Simulation summary

| crystal | space group | theory | Voigt–Reuss–Hill shear modulus [GPa] | isotropic Young's modulus in the Voigt–Reuss–Hill (VRH) scheme [GPa] | stiffness matrix element C11 [GPa] | stiffness matrix element C12 [GPa] | stiffness matrix element C13 [GPa] | stiffness matrix element C33 [GPa] |
|---|---|---|---|---|---|---|---|---|
| Ta$_{4}$V | R$\bar{3}$m | PET-OMAD-S (machine-learned potential) | 28.55 | 81.21 | 209.4 | 156.4 | 154.8 | 210.8 |